HSE06 predicts that near-interfacial V_O in an amorphous HfO2/InGaZnO4 bilayer, both layers amorphous (4.0 Å deep in the a-InGaZnO4 layer measured from interface 1, bonded to 3 Ga) (remark: one site in one model; one charge is only metastable; the glass itself may hold the carrier; includes a wider rearrangement of the stack; not converged with the cell's size; a lower structure may be missing; this method missed its lab check) has a (+2/+1) charge transition level above the a-InGaZnO4 VBM of 3.56 eV, a thermodynamic transition level (+2/+1), energy below the conduction band minimum of amorphous InGaZnO4 of -0.93 eV, a (+2/+1) charge transition level above the a-HfO2 VBM of 3.31 eV, a thermodynamic transition level (+2/+1), energy below the conduction band minimum of amorphous HfO2 of 2.24 eV, a (+2/0) charge transition level above the a-InGaZnO4 VBM of 2.80 eV and a thermodynamic transition level (+2/0), energy below the conduction band minimum of amorphous InGaZnO4 of -0.18 eV.